DFT results

According to PBEsol+DMFT, the point defect In<sub>Ge</sub> in tetragonal CoGeMn<sub>2</sub> in P4/mmm (1 of 8 replaced) has a largest screened d-shell local moment in the paramagnetic phase of 2.493 Bohr magnetons and an instantaneous d-shell moment (maximum over sites) of 2.947 Bohr magnetons.
According to HSE, the neutral point defect Va<sub>Mg</sub> in hexagonal Mg<sub>2</sub>Ni<sub>3</sub>Sc<sub>3</sub> in P6<sub>3</sub>/mcm (32-atom host supercell, chemical potentials taken from the elemental phases) (remark: doubtful: it includes the strain energy of another functional's geometry) has an E<sub>form</sub> of 1.38 eV.
At the r²SCAN level, orthorhombic Cd<sub>2</sub>SeTe<sub>7</sub>Zn<sub>6</sub> in Pmm2 shows a ΔH<sub>f</sub> of -0.56 eV atom⁻¹.
At the rMS-RPBEl level, the (100) facet of tetragonal MgPt<sub>2</sub>SrZn in I-4m2 (film thickness 8.3 Å) shows a workfunction of 3.30 eV.
At the LDA level, a neutral Si vacancy in PtAl4Si in P4/mmm (24-atom cell) shows a density of electronic states g(E) within roughly 0.4 eV on either side of the Fermi level of 0.310 states/eV per atom.
According to EAM (force field), hexagonal MoPd<sub>5</sub> in P-62m has a lowest optical-branch frequency at the BZ center (negative for an imaginary mode) of 71.51 cm-1.
At the GGA-PBEsol level, a film, in (110) orientation, of ErZn (approximately 7 Å thick, with Lu on the outermost Er sites) shows a maximum local spin moment of 2.478 Bohr magnetons.
At the WC level, the (110) facet of cubic AlCu<sub>2</sub>Pt in F-43m (film thickness 8.4 Å) shows a workfunction of 4.87 eV.
According to HSEsol, the (010) facet of monoclinic Ba<sub>2</sub>PSbSn in P2<sub>1</sub>/m (film thickness 6.9 Å) has an ionization potential of 3.73 eV.
According to HSEsol, the (001) facet of orthorhombic CaO<sub>2</sub> in Immm (film thickness 11.4 Å) has an ionization potential of 4.85 eV.
At the r²SCAN+SOC level, the (110) facet of L10 CoNi (film thickness 3.4 Å) (remark: doubtful: it includes the strain energy of another functional's geometry) shows a surface formation energy of 2.44 J m⁻².
According to HSE, the point defect Co<sub>Ni</sub> in tetragonal FeNiZr<sub>4</sub> in I422 (1 of 4 replaced) has a ΔE<sub>sub</sub> of 0.50 eV.
According to HSEsol, monoclinic CuNi<sub>2</sub>Ru<sub>3</sub> in C2 has a density of electronic states g(E) within roughly 0.4 eV on either side of the Fermi level of 0.800 states/eV per atom.
According to GGA-PBEsol, Co substituting for Mo (12-fold site) in Mo3B2 in P4/mbm (1 in 18) (remark: doubtful) has a ΔE<sub>sub</sub> of -0.21 eV.
According to HISS+SOC, a film, in (110) orientation, of NbPd<sub>3</sub>Zr<sub>4</sub> (approximately 7 Å thick, with Pt on the outermost Pd sites) has a workfunction of 4.07 eV.
According to HSE, CsCl2 in I4/mmm has a lattice constant a of 4.877 Å, a c of 21.63 Å, a mass density of 2.631 g/cm³, a mean nearest-neighbour (NN) spacing of 2.798 Å and a shortest interatomic distance d<sub>min</sub> of 2.066 Å.
In the lab, MnNi3 (Pm-3m) shows a saturation moment per atom of 1.015 μB (ordered, annealed 3 weeks at 470 C, extrapolated to infinite field and 0 K, specific magnetization). According to HSE, tetragonal MnNi<sub>3</sub> in I4/mmm has a net magnetization of 1.49 Bohr magnetons per atom.
According to SevenNet-l3i5 (machine-learned potential), Pd4CrCu11 in Amm2 (close pair) has a binding energy E<sub>b</sub> of the defect pair (negative for attraction) of 0.054 eV.
According to r²SCAN+SOC, trigonal Rh<sub>3</sub>Zn<sub>2</sub>Zr in P-3m1 has a density of electronic states g(E) within roughly 0.4 eV on either side of the Fermi level of 0.353 states/eV per atom.
At the r²SCAN level, trigonal PdSi<sub>2</sub>Y<sub>3</sub>Zn<sub>3</sub> in P31m shows a lattice constant a of 6.864 Å and a c of 4.229 Å.
According to HSE12s, the (110) facet of tetragonal AuHfPd<sub>2</sub> in P4/mmm (film thickness 9.7 Å) has a workfunction of 4.48 eV.
At the r²SCAN level, the neutral point defect Ga<sub>As</sub> (site 1 of 3) in monoclinic Al<sub>5</sub>As<sub>4</sub>GaSb<sub>2</sub> in P2 (24-atom host supercell) shows a computed largest eigenvalue gap in the neighborhood of the Fermi level of 0.233 eV and a computed ε(lowest unoccupied) − ε(highest occupied) of 0.000 eV.
At the HSE level, a (110) film of MgY2Ag (about 10 Å thick, with Cu for the outermost Ag) shows a computed E<sub>g</sub> of 0.00 eV.
At the HSE level, the (10-10) facet of hexagonal BaO<sub>3</sub>Pd in P6<sub>3</sub>mc (film thickness 14.7 Å) shows an EA of 1.66 eV.
According to r²SCAN, AgAu3Hg4Se3S in P1 (remark: doubtful: it relaxed to a cell whose proportions differ from the given one's by over 8%) has a CBM effective mass of 0.26 m_e.
According to r²SCAN, rhombohedral BaI<sub>6</sub>InSrTl in R3 has an orientationally averaged effective hole mass (harmonic average) of 1.209 m_e, a Hill shear modulus of 3.21 GPa, a Young's modulus (Voigt–Reuss–Hill average) of 8.96 GPa, a stiffness matrix element C11 of 19.03 GPa, a stiffness matrix element C12 of 14.01 GPa and a stiffness matrix element C13 of 12.27 GPa.
According to HSE06+D3(BJ), the point defect Cd<sub>Ni</sub> in O1-NiO<sub>2</sub> in P-3m1 (Cd doping level: 5.56%) has a computed largest eigenvalue gap in the neighborhood of the Fermi level of 1.407 eV, a computed ε(lowest unoccupied) − ε(highest occupied) of 1.407 eV, a total magnetic moment per cell of 2 Bohr magnetons and a maximum local spin moment of 0.308 Bohr magnetons.
According to HSE, the neutral point defect P<sub>i</sub> in tetragonal La<sub>2</sub>P<sub>2</sub>Pd<sub>5</sub> in P4/mmm (36-atom host supercell) has a density of electronic states g(E) within roughly 0.4 eV on either side of the Fermi level of 0.235 states/eV per atom.
According to GGA-PBEsol, a (111) film of Cs2MnBr6 (about 12 Å thick (on the ordered crystal's own axes), with K for the outermost Cs) has a net magnetization of 0.33 Bohr magnetons per atom.
According to SevenNet-0 (machine-learned potential), tetragonal PbSeSn<sub>4</sub>Te<sub>4</sub> in I4/mmm has a compression modulus of 37 GPa.
According to PET-OMat-S (machine-learned potential), orthorhombic Sb<sub>4</sub>Sc<sub>5</sub>Se in Immm has a compression modulus of 68 GPa.
According to HSE, the (110) surface of V3PtN in C2/m (10.6 Å film) has a density of electronic states g(E) within roughly 0.2 eV on either side of the Fermi level of 0.441 states/eV per atom.